formula, space group, case, method, remark, result
lanthanum yttrium iridium selenide (LaY5IrSe2), No. 38, -, HSE06, doubtful: it includes the strain energy of another functional's geometry, ΔHf -0.98 eV/atom
calcium titanium hydride (CaTiH4), No. 166, -, HSE06, -, D(E) averaged from about 0.2 eV below to about 0.2 eV above EF 0.162 states/eV per atom; isotropic shear modulus μ (Hill approximation) 58.31 GPa; E_Hill 142.5 GPa; elastic stiffness coefficient c11 155.3 GPa; elastic stiffness coefficient c12 49.81 GPa; elastic stiffness coefficient c13 41.94 GPa
krypton, No. 166, -, PET-OMat-S+D3(BJ) (machine-learned potential), -, V/N 51.9 Å^3/atom
LaPdInGa2 intermetallic, No. 44, +3% biaxial strain in the (100) plane, r²SCAN, -, a-axis lattice constant 4.264 Å; length of lattice vector b 4.621 Å; c-axis length 11.36 Å; volumetric mass density 7.415 g/cc; avg. NN distance rNN 2.695 Å; shortest In–X distance (X in the first shell) 2.687 Å